Calculated properties

Task: estimate the r²SCAN result for an O atom (bonded to 1 In and 2 Ga; 2.57 Å from the defect) at an O vacancy holding two H (charge 0; as two H on metals; the missing O was bonded to 3 In and 1 Ga; nearest metals In at 2.1 Å, Ga at 2.2 Å, In at 2.4 Å, In at 2.4 Å and Ga at 3.7 Å) in amorphous In-Ga-Zn oxide (In:Ga:Zn = 3:2:1) (remark: not checked against measurements; a learned potential made the glass; with the core hole its sign may differ).
Answer: O 1s XPS binding energy shift (initial-state approximation) referenced to the mean of all O sites in the defect-free film -0.41 eV and change in the atom's initial-state O 1s binding energy on introducing the defect -0.36 eV

Task: estimate the DD-RSH-CAM result for Al(i) in ordered Mg0.75Cd0.25Te (#215) (alloy with ordered site occupancies) (remark: a lower state may be missing; spin-orbit coupling matters here, and is left out; this method missed its lab check).
Answer: transition level (3+/+) above Ev 1.43 eV, transition level (3+/+) below Ec 1.92 eV, transition level (+/-) above Ev 2.87 eV and transition level (+/-) below Ec 0.48 eV

Task: estimate the PBE0-D3(BJ)/SMD//B3LYP-D4 result for the aqueous cleavage of the Hf-N bond of Hf(OH)3-NH2 (a cluster model of the oxidised surface of a nitride of Hf) by OH⁻ (3 further explicit waters, etchant at 1 mol/L, hydrolysis) (remark: this method missed its lab check; includes the metal's uptake of water; the metal may hold too few waters).
Answer: reactant-complex free energy at 25 °C, referenced to the free reactants -128.6 kJ/mol, Gibbs energy of the activated complex for hafnium–nitrogen bond rupture minus that of the isolated reactants at 25 °C -84.6 kJ/mol and relative free energy of the product complex (PC) at 25 °C, with the sum of the isolated reactants set to zero -114.3 kJ/mol

Task: estimate the r²SCAN result for an In atom (bonded to 5 O; 2.27 Å from the defect) at an O vacancy (charge +2; the missing O was bonded to 2 In and 1 Zn; nearest metals Zn at 1.9 Å, In at 1.9 Å, In at 2.3 Å, In at 3.1 Å and In at 3.2 Å) in amorphous phase of In-Ga-Zn-O with 4:1:1 cation stoichiometry (remark: not checked against measurements; a learned potential made the glass; without the cell's charged background, about 0.2 eV higher per unit of positive charge; with the core hole its sign may differ).
Answer: In 1s XPS binding energy shift (initial-state approximation) referenced to the mean of all In sites in the defect-free film 0.05 eV and change in the atom's initial-state In 1s binding energy on introducing the defect 0.26 eV

Task: estimate the ωB97X-D3(BJ) result for the gas-phase abstraction Ir(MeCp)(chd) + O → Ir(cyclo[CH2CHCHCHCHCH])(MeCp) + OH (chd: 1,3-cyclohexadiene).
Answer: net atomic charge of Ir in the first product by Hirshfeld partitioning 0.15 e, interatomic distance R(O-H) of the newly created bond in the second product 0.98 angstrom, MBO(O–H) for the new bond in the second product 0.99 and Hirshfeld charge on O in the second product -0.17 e

Task: estimate the r²SCAN result for Br(i) in platinum dialuminide (#225) (most stable configuration, Br on the site of a displaced Pt atom, 8 Al and 1 Pt neighboring Br, host Pt left off lattice positions).
Answer: partial charge on bromine from Bader analysis -1.07 e and volume of the Br atom's Bader basin 28.2 Å3

Task: estimate the RPBE//rev-vdW-DF2 result for the reaction SiH3CH3* → CH3* + SiH3* on Si-terminated tetragonal WSi2(112) precovered with 4.8 CH3 per nm² (1.24 nm² cell) (remark: not checked against measurements).
Answer: reaction energy for separately adsorbed reactants and products 1.69 eV

Q: What does r2SCAN+rVV10 give for the reaction Hf* + 4 Cl* + 2 NH3(g) → Hf vacancy + HfCl2(NH2)2(g) + 2 HCl(g) at a top Hf atom (originally bonded to 4 O and 3 Cl) on chlorinated monoclinic HfO2(-111), with 9.2 Cl per nm² (1.31 nm² cell) (remark: this method missed its lab check on which materials etch; includes the strain of a crowded layer; may include a rearrangement of the surface)?
A: The energy change of the overall reaction per etched atom is 3.44 eV.

Task: estimate the r2SCAN+rVV10 result for wurtzite Al0.75Sc0.25N with Si on 6.25% of the cation sites and compensating vacancies on 2.08% of the cation sites ((0001) film at +1% biaxial strain, one quasi-random Al32Sc12Si3N48 cell, uniform polarization reversal through the layered hexagonal structure).
Answer: average displacement of the anions with respect to the cations 1.025 angstrom and effective anion charge averaged over the switching path -3.04 e

Q: What does RPBE on r2SCAN geometries give for an extra K atom in amorphous Pd80Si20 (relaxed from the largest voids, mean over sites) (remark: not checked against measurements; a learned potential made the glass)?
A: The heat of solution relative to bulk K is 1.81 eV and the saddle-point energy of the lowest-barrier hop relative to bulk K is 3.05 eV.

Task: estimate the r2SCAN+rVV10 result for a shorted capacitor of polar (Pca21) Hf0.5Zr0.5O2 (001) between Ti-ended TiN(111) electrodes (8 cation planes thick, ordered alloy, rock-salt TiN strained to fit the film, abrupt single-domain model, polarization counted from cubic fluorite, with 1/2 O added and 1/2 H added for each outermost cation at its top interface) (remark: not checked against measurements).
Answer: ΦBn(P↑) − ΦBn(P↓), averaged over both interfaces 0.42 eV, energy per unit area for upward polarization relative to downward -0.19 J/m^2 and first-order offset voltage applied to the top electrode to make Pup and P_down equally stable 0.18 V

Q: What does RPBE//rev-vdW-DF2 give for the reaction Al(CH3)2* + CuI* → Al(CH3)2I* + Cu* on Al/Cu-terminated θ-CuAl2(101)?
A: The Ea relative to separately adsorbed reactants is 0.31 eV.